Calculated properties

crystal, case, functional, remark, result
single Cu atom on suspended single-layer 1H-MoS2 with one V_S in the top face, -, HSE06+rVV10 on r2SCAN+rVV10 geometries, not checked against measurements, barrier to pass through the sheet from where it lands (from above) 5.11 eV; barrier to pass through the sheet from where it lands (from below) 4.14 eV
Pca2₁ ZrO2, "(011) film, +3% epitaxial strain", r2SCAN+rVV10, -, volume per cation site 35.18 Å³; mean polar displacement of the anions from their fluorite sites 0.248 Å; mean in-plane stress (positive if tensile) 9.0 GPa